Calculated properties

PET-MAD-S 1.6 (machine-learned potential) run on anti-NiAs-type NNb, +2.4% axial strain in the [0001] direction finished: lowest zone-center optical phonon frequency (negative if imaginary) = 175.8 cm^-1
PET-MAD-S 1.6 (machine-learned potential) run on CSTl2 [#166] finished: lowest zone-center optical phonon frequency (negative if imaginary) = -54.67 cm^-1
EAM (force field) run on intermetallic Fe5Ni [#65] finished: lowest zone-center optical phonon frequency (negative if imaginary) = 74.87 cm^-1
PBE run on ordered PbSe0.5Te0.5 [#123], +1.5% axial strain in the [110] direction finished: lowest zone-center optical phonon frequency (negative if imaginary) = -55.00 cm^-1
PBE run on MgSnO3 [R3c] (remark: doubtful: the cell isn't fully relaxed) finished: lowest zone-center optical phonon frequency (negative if imaginary) = 182.9 cm^-1
PBEsol run on ordered Ge0.5Si2.5N4 [#166], -0.75% biaxial strain parallel to (0001) finished: lowest zone-center optical phonon frequency (negative if imaginary) = 223.6 cm^-1, average electronic part of the relative permittivity = 5.506, isotropically averaged refractive index n(λ → ∞) = 2.347, optical birefringence (extraordinary minus ordinary) = 0.039
PET-OMat-S (machine-learned potential) run on intermetallic Fe2PtPd [#25] finished: lowest zone-center optical phonon frequency (negative if imaginary) = 63.25 cm^-1
PBEsol run on intermetallic Mg2PdZn [#123] finished: lowest zone-center optical phonon frequency (negative if imaginary) = 98.40 cm^-1
PBE run on MgCdGa4O8 [F-43m] finished: lowest zone-center optical phonon frequency (negative if imaginary) = 125.5 cm^-1, average electronic part of the relative permittivity = 4.135, isotropically averaged refractive index n(λ → ∞) = 2.034, optical birefringence (extraordinary minus ordinary) = 0.000
LAK run on MoSe2 (molybdenum selenide), isolated sheet, +1% in-plane biaxial strain finished: lowest zone-center optical phonon frequency (negative if imaginary) = 161.6 cm^-1
MACE-MPA-0 (machine-learned potential) run on PdPtNi2 [Cmmm] finished: lowest zone-center optical phonon frequency (negative if imaginary) = 50.40 cm^-1
SevenNet-0 (machine-learned potential) run on LaScTa2O8 (lanthanum scandium tantalum oxide) [#8] finished: lowest zone-center optical phonon frequency (negative if imaginary) = 63.83 cm^-1
PBEsol run on ZrSn3O6 (zirconium tin oxide) [#123] finished: lowest zone-center optical phonon frequency (negative if imaginary) = -178.3 cm^-1
PBEsol run on AlBN3Y [#156] finished: lowest zone-center optical phonon frequency (negative if imaginary) = -193.0 cm^-1, average electronic part of the relative permittivity = 6.944, isotropically averaged refractive index n(λ → ∞) = 2.635, optical birefringence (extraordinary minus ordinary) = -0.261
PBE run on zinc-blende GaN [#216], +1.5% biaxial (001) strain at constant perpendicular cell length finished: lowest zone-center optical phonon frequency (negative if imaginary) = 491.8 cm^-1, average electronic part of the relative permittivity = 6.385, isotropically averaged refractive index n(λ → ∞) = 2.527; vs experimental value: unstrained GaN (sphalerite, F-43m): refractive index 2.3 (298 K, average between LO phonon and gap (n infinity)); unstrained GaN (zinc blende, F-43m): electronic permittivity 5.35 (single crystal, 300 K)
PET-OMat-S (machine-learned potential) run on CHfNTi [#123], +2% biaxial (001) strain at constant perpendicular cell length finished: lowest zone-center optical phonon frequency (negative if imaginary) = 207.7 cm^-1
MACE-MPA-0 (machine-learned potential) run on wurtzite AlP [P63mc], -1% biaxial strain in the (0001) plane finished: lowest zone-center optical phonon frequency (negative if imaginary) = 107.8 cm^-1
MACE-MPA-0 (machine-learned potential) run on Cr3TiSi4 (chromium titanium silicide) [#146] finished: lowest zone-center optical phonon frequency (negative if imaginary) = 148.9 cm^-1
PET-OMat-S (machine-learned potential) run on C5Si4V [#156] finished: lowest zone-center optical phonon frequency (negative if imaginary) = 109.8 cm^-1
PBE run on intermetallic NbRuCoAl [#99], -2.4% biaxial strain parallel to (001) finished: lowest zone-center optical phonon frequency (negative if imaginary) = 159.2 cm^-1
LDA run on intermetallic LaAg2 [#191], cell parameters taken from LaZn2 finished: lowest zone-center optical phonon frequency (negative if imaginary) = 69.99 cm^-1
PBE run on AsGa3P2 [#156] finished: lowest zone-center optical phonon frequency (negative if imaginary) = 62.14 cm^-1
PBE run on Li2BaSi4 (lithium barium silicide) [#46] finished: lowest zone-center optical phonon frequency (negative if imaginary) = -47.94 cm^-1
PET-MAD-S 1.6+D3(BJ) (machine-learned potential) run on LiBiWO6 (lithium bismuth tungsten oxide) [#74] finished: lowest zone-center optical phonon frequency (negative if imaginary) = -248.4 cm^-1
WC run on InScO3 (indium scandium oxide) [#156] finished: lowest zone-center optical phonon frequency (negative if imaginary) = 135.1 cm^-1
PBE run on Ni2SSe [P-6m2] finished: lowest zone-center optical phonon frequency (negative if imaginary) = 97.70 cm^-1
GFN1-xTB (tight binding) run on 2H-Si0.5Ge0.5, -2.25% axial strain in the [1-100] direction finished: lowest zone-center optical phonon frequency (negative if imaginary) = 61.39 cm^-1
PBE run on Ga3PSb2 [#119] finished: lowest zone-center optical phonon frequency (negative if imaginary) = 49.79 cm^-1
PBEsol run on elpasolite (AlF6K2Na), -2% biaxial strain parallel to (111) finished: lowest zone-center optical phonon frequency (negative if imaginary) = 32.79 cm^-1, average electronic part of the relative permittivity = 2.040, isotropically averaged refractive index n(λ → ∞) = 1.428, optical birefringence (extraordinary minus ordinary) = 0.000; vs experimental value: unstrained AlF6K2Na (elpasolite, Fm-3m): refractive index 1.376 (at 589 nm)
PBEsol run on ordered CdS0.75Se0.25 [#156] finished: lowest zone-center optical phonon frequency (negative if imaginary) = 31.71 cm^-1
PBEsol run on defect chalcopyrite CdGa2Se4 [I-4] finished: lowest zone-center optical phonon frequency (negative if imaginary) = 63.57 cm^-1, average electronic part of the relative permittivity = 7.791, isotropically averaged refractive index n(λ → ∞) = 2.791; vs experimental value: electronic permittivity 6.2 (along c)
MACE-MPA-0 (machine-learned potential) run on SrPbHf2S6 (strontium lead hafnium sulfide) [#38] finished: lowest zone-center optical phonon frequency (negative if imaginary) = 19.68 cm^-1